compound & space group & system & functional & remark & result \\
\hline
CaRuAl2 & P4/mmm & on the lattice of CaRuGa2 & SOGGA11 & - & DOS near E$_{F}$ (about ±0.2 eV) 0.382 states/eV per atom; avg. Fermi velocity v$_{F}$ 4.430 10⁵ m/s \\
2H-TaS2 & P63/mmc & -1.5% biaxial strain in the (0001) plane & MS1 & - & DOS near E$_{F}$ (about ±0.2 eV) 0.724 states/eV per atom \\
InSc$_{3}$O & Pm-3m & - & LAK & - & DOS near E$_{F}$ (about ±0.2 eV) 0.722 states/eV per atom \\
ZrHfCa$_{2}$SbP$_{3}$ & Pm & biaxially strained by +1% in the (001) plane, cell otherwise fixed & TASK & - & DOS near E$_{F}$ (about ±0.2 eV) 0.084 states/eV per atom \\
Ti$_{5}$Te & Cmmm & - & LDA & - & DOS near E$_{F}$ (about ±0.2 eV) 1.367 states/eV per atom \\
Zn$_{2}$Au$_{3}$Ta & P4/mmm & - & HSE & - & DOS near E$_{F}$ (about ±0.2 eV) 0.320 states/eV per atom \\
Ni$_{2}$RuMo & I4/mmm & - & rev-vdW-DF2 & - & DOS near E$_{F}$ (about ±0.2 eV) 1.329 states/eV per atom; avg. Fermi velocity v$_{F}$ 2.579 10⁵ m/s \\
SnPdSc & F-43m & - & r2SCAN+rVV10 & - & DOS near E$_{F}$ (about ±0.2 eV) 0.852 states/eV per atom; avg. Fermi velocity v$_{F}$ 3.756 10⁵ m/s; unscreened plasma energy averaged over polarisation directions 4.349 eV; orientationally averaged ρλ figure of merit 11.73 10⁻¹⁶ Ω m² \\
GaAlTl$_{2}$S$_{4}$ & I-42m & - & GGA-PBEsol & - & DOS near E$_{F}$ (about ±0.2 eV) 0.113 states/eV per atom \\
Mn$_{2}$DyGeSi & I4mm & - & GGA-PBEsol & - & DOS near E$_{F}$ (about ±0.2 eV) 1.848 states/eV per atom; electron spin polarization in an energy window around E$_{F}$ -74.42 %; largest local magnetic moment (spin contribution) 4.726 μ_B \\
L21 InAu$_{2}$Hf & - & - & r²SCAN & - & DOS near E$_{F}$ (about ±0.2 eV) 0.298 states/eV per atom; unscreened plasma energy averaged over polarisation directions 5.718 eV; orientationally averaged ρλ figure of merit 14.24 10⁻¹⁶ Ω m² \\
γ-FeSi$_{2}$ & - & +0.5% equibiaxial strain in (111) & HSE & - & DOS near E$_{F}$ (about ±0.2 eV) 0.670 states/eV per atom; avg. Fermi velocity v$_{F}$ 5.393 10⁵ m/s; energy difference ΔE with respect to the unstrained lattice 0.145 meV/atom; mean in-plane stress (negative in compression) 0.359 GPa \\
MoW$_{2}$TaAs$_{4}$ & Pmm2 & - & HSE & - & DOS near E$_{F}$ (about ±0.2 eV) 0.415 states/eV per atom \\
BiIn$_{4}$Sb$_{3}$ & I4mm & - & HSE06+D3(BJ) & - & DOS near E$_{F}$ (about ±0.2 eV) 0.186 states/eV per atom \\
B$_{4}$N$_{3}$As & P3m1 & +2.4% equibiaxial strain in (0001) & SCAN & - & DOS near E$_{F}$ (about ±0.2 eV) 0.101 states/eV per atom \\
Na3VH6 & R-3 & - & HSE & doubtful: the run may have ended in a false, metastable or unconverged electronic or spin state & DOS near E$_{F}$ (about ±0.2 eV) 0.458 states/eV per atom; electron spin polarization in an energy window around E$_{F}$ 100 % \\
B2 InRh & - & - & HSE03 & - & DOS near E$_{F}$ (about ±0.2 eV) 0.510 states/eV per atom; avg. Fermi velocity v$_{F}$ 4.609 10⁵ m/s \\
Rh2In3 & P-3m1 & at 16 GPa & HSE03 & - & DOS near E$_{F}$ (about ±0.2 eV) 0.494 states/eV per atom \\
W$_{2}$TaHfC$_{4}$ & Cmmm & - & MS0 & - & DOS near E$_{F}$ (about ±0.2 eV) 0.339 states/eV per atom \\
AgO & P4$_{2}$/mmc & - & r2SCAN+D4 & - & DOS near E$_{F}$ (about ±0.2 eV) 0.440 states/eV per atom; avg. Fermi velocity v$_{F}$ 3.554 10⁵ m/s \\
Al$_{3}$Cu$_{4}$W & P4/mmm & - & r2SCAN+SOC & - & DOS near E$_{F}$ (about ±0.2 eV) 0.247 states/eV per atom \\
InAgLi$_{2}$ & F-43m & - & r2SCAN+rVV10 & - & DOS near E$_{F}$ (about ±0.2 eV) 0.305 states/eV per atom; avg. Fermi velocity v$_{F}$ 10.91 10⁵ m/s \\
SnTa & I4/mmm & - & r²SCAN & - & DOS near E$_{F}$ (about ±0.2 eV) 0.707 states/eV per atom; avg. Fermi velocity v$_{F}$ 3.942 10⁵ m/s; unscreened plasma energy averaged over polarisation directions 4.003 eV; ħω_p,ab 4.507 eV; intraband plasma frequency ω$_{p}$ (E ∥ c) 2.729 eV; orientationally averaged ρλ figure of merit 14.73 10⁻¹⁶ Ω m² \\
AuNiIr$_{4}$ & P4/mmm & - & GAM & - & DOS near E$_{F}$ (about ±0.2 eV) 1.308 states/eV per atom \\